First-principles data

bare W(110), reaction Hf(OiPr)4 → Hf(OiPr)3* + OiPr* (Hf(OiPr)4 = tetraisopropoxohafnium) at a full inhibitor layer of acetylacetone (enol) (bound by Hacac → C5H7O2* + ½ H2; 2.7 per nm²), 1.48 nm² cell by r2SCAN+rVV10 (remark: not checked against measurements) -> energy change of reaction from isolated reactants to adsorbed products 1.03 eV
interstitial H in a-InGaZnO₄ cooled at a rate of 270 K ps⁻¹, site-averaged, EF at the CBM, relative to ½H₂ by HSE06 (relaxed in HSE06) (remark: a learned potential made the glass; not checked against measurements) -> energy required to form the defect in charge state +1 -0.66 eV, formation energy in charge state -1 (hydride configurations only for charge -1) 0.86 eV
gas-phase reaction Ti(NMe2)4 → TiH(NMe2)3 + MeN=CH2 by transition-state theory on ωB97M(2)//PBE0-D3(BJ) (remark: not checked against measurements) -> log10 of the high-pressure-limit rate constant in s⁻¹ at 200 °C -9.2, log10 of the high-pressure-limit rate constant in s⁻¹ at 300 °C -5.3, log10 of the high-pressure-limit rate constant in s⁻¹ at 400 °C -2.5
gaseous TeMe(NCO), name: (isocyanato)(methyl)tellurium by PBE0-D3(BJ)//ωB97X-D3(BJ) (remark: not checked against measurements) -> IE_v 8.20 eV, adiabatic IP 8.09 eV, vertical electron affinity (VEA) 0.30 eV, adiabatic electron affinity EA_ad 1.39 eV, anion VDE 2.69 eV
an O vacancy in amorphous In-Zn oxide (In:Zn = 2:1), 168-atom sample no. 8 by HISS (remark: a learned potential made the glass; not checked against measurements; the highest saddle's energy is only estimated; corrected for the glass's own relaxation) -> long-range migration enthalpy Em from the ground-state site, q = +2 1.45 eV
gaseous GeFCl3, name: trichlorofluorogermane by ωB97M-V without VV10//ωB97X-D3(BJ) -> μ 0.99 D
wurtzite GaN with 41.7% Sc on the cation sublattice, cell and ions relaxed to zero stress, single Ga₂₈Sc₂₀N₄₈ SQS cell by PBEsol (remark: not checked against measurements) -> k_t² 13.5 %
Mg/Hf co-doped rocksalt GaN with 16.7% Mg and 16.7% Hf on the cation sites, cell and ions relaxed to zero stress, single Ga₃₂Mg₈Hf₈N₄₈ SQS cell by r2SCAN+rVV10 (remark: not checked against measurements) -> lattice constant a 4.302 angstrom
Co(cyclo[CCHCHCHCH])(CO)₂* on the Co(0001) surface by rev-vdW-DF2 (remark: some starts fell apart, so it may be short-lived) -> nearest-neighbour distance from adsorbate Co to surface Co 2.35 angstrom, d_min(C–Co), adsorbate C to surface Co 1.84 angstrom, maximum Co-C bond length within the adsorbate 1.90 angstrom, max. C-C bond length (adsorbate) 1.48 angstrom, Co–O bond length in the adsorbate 2.00 angstrom, maximum C-O bond length within the adsorbate 1.25 angstrom
gaseous HfCpCl2, name: dichloro(cyclopentadienyl)hafnium by ωB97M-V//ωB97X-D3(BJ) -> E(cation, optimized) − E(cation, neutral geometry) -0.10 eV
Ru (space group P63/mmc), B trapped at a vacancy, vacancies in equilibrium, under 1 bar each of B2H6 and H2, if no compound forms by r2SCAN+rVV10 on rescaled r2SCAN geometries (remark: not checked against measurements; beyond the dilute limit, so only a formal value) -> log10 of the boron solubility (atoms per host atom) at 800 °C -1.8
one Cd atom on free-standing monolayer h-BN with a single B vacancy, at the transition state for passing through by r2SCAN+rVV10 -> perpendicular distance from the mid-plane of the sheet 0.08 angstrom, Bader effective charge of Cd, positive for electron loss 1.13 e, atomic moment of cadmium by Hirshfeld analysis 0.14 Bohr magnetons, total magnetic moment 1 Bohr magnetons, shortest cadmium–nitrogen distance 1.96 angstrom, shortest cadmium–boron distance 2.48 angstrom
bulk ZnO (P63mc) in which silicon occupies 6.25% of the zinc positions (impurity density 2.6×10²¹ cm⁻³), neutral dopants in a periodic supercell, undoped r2SCAN lattice parameters, without SOC by r2SCAN (remark: not checked against measurements) -> number of free electrons donated by each dopant atom 2
isolated system of one neutral neon atom and one neutral germanium atom, ΔE = E_pair − ΣE_atom, lowest electronic state identified by scalar-relativistic MP2 (remark: not checked against measurements) -> interatomic potential at 1.8 Å 1.652 eV, interatomic potential at 2 Å 0.787 eV, interatomic potential at 2.2 Å 0.364 eV, interatomic potential at 2.4 Å 0.157 eV, interatomic potential at 2.6 Å 0.059 eV
non-crystalline In₂O₃, H atom (neighbours In at 1.78 Å (which has 4 O), In at 2.25 Å (5 O); nearest O at 2.52 and 2.58 Å) at an O vacancy holding one H (charge +1; as H on metal; the missing O was bonded to 4 In; nearest metals In at 1.8 Å, In at 2.6 Å, In at 2.6 Å, In at 3.6 Å and In at 3.6 Å) by HSE06 on r2SCAN geometries (remark: such values missed their lab check, which had only other elements; a learned potential made the glass; includes a lasting rearrangement of the glass) -> ²H QCC (C_Q) 0.047 MHz, quadrupolar asymmetry parameter ηQ 0.38
amorphous Al2O3 with 7.2 OH per nm², carrying the product of Mo(cht)(CO)3 → Mo(cht)(CO)2* + CO, H2 adsorbed, 1.11 nm² cell, gas at 10 Pa by transition-state theory on r2SCAN+rVV10 (remark: not checked against measurements; one patch of a glass that a learned potential made; the slab has a lower form) -> base-10 logarithm of the equilibrium fractional coverage of the intact adsorbate at 250 °C, without reactions -7.7
cubic In₂O₃ (Ia-3) doped with 1.9×10²¹ cm⁻³ Ge (6.25% of the In sites), neutral impurity under periodic boundary conditions, site surrounded by 6 O, site-symmetry group -3, cell held at the undoped r2SCAN lattice, without spin-orbit coupling by LAK on r2SCAN geometries (remark: not checked against measurements; another form is close in energy, and other methods may prefer it) -> carrier group velocity at the Fermi surface divided by that of the pristine host band, corrected for the array's zone folding 1, spectral weight of the band crossing EF after unfolding 95 %, Ge contribution to the band at the Fermi level 3.4 %, contribution of the replaced host atom to the band at the Fermi surface before doping 3.5 %
P42/nmc Y:ZrO₂ (6.25% Y on the cation sublattice, 1.56% compensating V_O on the O sublattice, dopants filling adjacent (010) cation planes in sequence, indexed in the polar-phase cell), Zr₃₀Y₂O₆₃ periodic cell, no epitaxial constraint, relaxed lattice by r2SCAN+rVV10 -> crystal density 6.036 g cm⁻³, ω_eff of the polar phonons 222 cm^-1
an isolated pair of neutral F and Kr atoms, lowest electronic state found, head-on collision, by centre-of-mass energy by scalar-relativistic Hartree-Fock (remark: not checked against measurements) -> distance of closest approach at 1 eV 2.124 angstrom, distance of closest approach at 3 eV 1.770 angstrom, distance of closest approach at 10 eV 1.390 angstrom, distance of closest approach at 30 eV 1.111 angstrom, distance of closest approach at 100 eV 0.864 angstrom, distance of closest approach at 300 eV 0.656 angstrom
polar orthorhombic (Pca21) HfO2 with La on 12.5% of the cation sites and Nb on 12.5% of the cation sites, stress-free, one quasi-random Hf24La4Nb4O64 cell, single domain, axis 1 the long one and 3 along the polarization as counted from fluorite by PBEsol (remark: not checked against measurements) -> piezoelectric coefficient d33 -9.9 pm/V, piezoelectric coefficient d31 -13.3 pm/V, piezoelectric coefficient d32 2.0 pm/V, piezoelectric coefficient d15 -5.3 pm/V, piezoelectric coefficient d24 14.7 pm/V, piezoelectric strain coefficient d33,f of a laterally clamped film, along c -11.57 pm/V
α-cristobalite SiO₂(101) surface with 4.9 single silanol groups/nm², reaction O-InMe2* + H → O-InMe(CH2)* + H2 (hydrogen abstraction by a radical; following O-H* + InMe3 → O-InMe2* + CH4; the grafted In is bonded to one O and one OH of the surface), cell area 1.63 nm² by RPBE//r2SCAN+rVV10 (remark: not checked against measurements) -> reaction barrier with respect to the adsorbed initial state 0.26 eV, transition state energy ETS referenced to the non-interacting reactants 0.30 eV, transition-state energy relative to the adsorbed products 0.36 eV, overall barrier height including desorption, max(Ej − Ei) over all states i and later states j 0.30 eV
dissociation of TaNF₃* into TaNF₂* and F* on N-terminated ε-TaN(101̄1) by harmonic transition-state theory on RPBE//rev-vdW-DF2 -> decadic logarithm of the forward rate coefficient in s⁻¹ at 200 °C 10.5, decadic logarithm of the forward rate coefficient in s⁻¹ at 300 °C 10.9, decadic logarithm of the forward rate coefficient in s⁻¹ at 400 °C 11.2, base-10 logarithm of the per-site reverse rate constant in s⁻¹ at 300 °C and unit coverages 4.7
gas-phase reaction ZnCl(OMe) → ZnHCl + HCHO by ωB97M(2)//PBE0-D3(BJ) (remark: not checked against measurements) -> heat of reaction at 298 K (ΔH, negative if exothermic) 99.6 kJ/mol
P4mm PbZr₀.₅Ti₀.₅O₃(001) slab between two NiO₂-terminated LaNiO₃(001) electrodes held at the same potential, 17 cation planes thick, ending in PbO, ordered alloy, cubic perovskite LaNiO3 strained to fit the film, abrupt single-domain model by PBEsol on r2SCAN+rVV10 geometries (remark: the same calculation in r2SCAN+rVV10 missed its lab check; the electrode is strained by up to 5.1%; sensitive to spin; carriers spilled into the film in r2SCAN+rVV10, so barriers and fields reflect a pinned band edge, not the interface; includes any change in the interface's bonding) -> change in electron Schottky barrier height on polarization reversal (P away from minus toward the electrode) 1.08 eV
orthorhombic (Pca2_1) Hf₀.₅Zr₀.₅O₂(001) ferroelectric capacitor with Ti-terminated TiN(111) electrodes at zero bias, 8 cation layers thick, ordered alloy, rock-salt TiN strained to match the film, abrupt interfaces, single domain, polarization referenced to cubic fluorite, 1/2 extra F per outermost cation at the top interface, polarization pointing away from that interface by LDA on r2SCAN+rVV10 geometries (remark: the same calculation in HSE06 missed its lab check) -> electron barrier height for polarization directed away from the interface 0.45 eV, electron SBH at the interface on the head side of the polarization vector 0.46 eV, p-type SBH (polarization away from the interface) 3.52 eV, φBp at the interface where P points from the film into the electrode 3.51 eV
TiSi (space group Pnma), B diffusing interstitially, fastest direction: [010], at 1 bar B₂H₆ and 1 bar H₂, dilute limit, compound formation neglected by r2SCAN + harmonic transition-state theory (remark: not checked against measurements; beyond the dilute limit, so only a formal value) -> common logarithm of the permeability coefficient in atoms per metre per second at 800 °C 12.9
a-HfO₂ with a surface OH coverage of 6.7 per nm², ZrCl4 adsorbed, surface cell area 1.19 nm², p = 10 Pa by transition-state theory on optB88-vdW//r2SCAN+rVV10 (remark: not checked against measurements; includes a surface proton's move; one patch of a glass that a learned potential made) -> base-10 logarithm of the equilibrium fractional coverage of the intact adsorbate at 250 °C, without reactions 0.0
Ge(100)-(2×1) with one SH and one H per dimer, all SH on the same side of the dimer row, reaction S-H* + SiMe3(NMe2) → S-SiMe3* + HNMe2 (first ligand exchange), 1.28 nm² supercell by ωB97M-V//r2SCAN+rVV10 with a CCSD(T) cluster correction (remark: not checked against measurements) -> adsorption energy of the reactant before it reacts (negative values mean binding) -0.54 eV, reaction energy from separated reactants to separated products -0.46 eV, reaction energy to the adsorbed product state, referenced to the separated reactants, before desorption -0.84 eV, desorption energy of the volatile product 0.39 eV
gaseous BOCl2⁺, rearranged, cation of: dichlorooxoboron by ωB97M-V//ωB97X-D3(BJ) -> multiplicity of the most stable spin state 1
B-for-Si substitution at the (113) twin interface in TiSi₂ with the C54 structure, 1 solute atom per 0.72 nm², axes chosen with a < b < c by RPBE (remark: not checked against measurements; the fracture surfaces are metastable) -> Rice-Wang change in work of separation per solute atom, solute at its most stable site on either fracture surface (negative if embrittling) -0.20 eV
gas-phase ligand exchange between Rh(CH₂CHCH₂)(CO)₂ and Si₂H₆ to form RhH(CO)₂ and CH₂CHCH₂SiH₂SiH₃ by ωB97X-D3(BJ) -> length of the new rhodium–hydrogen bond in the first reaction product 1.52 angstrom, Mayer bond order between the newly bonded Rh and H atoms in the first product 0.92, Rh Hirshfeld charge (first product) 0.08 e, r(Si–C) for the bond formed in the second product 1.89 angstrom, MBO(Si–C) for the new bond in the second product 1.04, Hirshfeld partial charge on Si at the reaction center of the second product 0.23 e
slab model of the monoclinic ZrO₂ (110) surface (P21/c, free-standing, 8 cation layers), 3 H₂O adsorbed on each surface per 39 Å² cell by r2SCAN on r2SCAN+rVV10 geometries (remark: not checked against measurements; sensitive to the arrangement of H) -> absolute value of the vacuum-level discontinuity across the film 0.01 eV